Calculated properties

nickel disilicide, film, in (111) orientation,, ≈9 Å thick, Si → V substitution at the outermost Si sites
functional: DFT (PBEsol)
net spin moment: 0.29 μ_B/atom

trigonal Al6As5Sb (P3m1)
functional: DFT (PBE)
lattice parameter a: 4.113 Å
c lattice constant: 20.15 Å

Bi2Sb2Se3Te3 (P-1), I substituting for Se (3-fold site), 1 in 9
functional: DFT (PBEsol)
ΔE_sub: 0.14 eV

half-Heusler ScAuSn, (110) facet, 9.1 Å thick
functional: DFT (PBE)
remark: doubtful: it includes the strain energy of another functional's geometry
surface energy σ: 1.24 J/m^2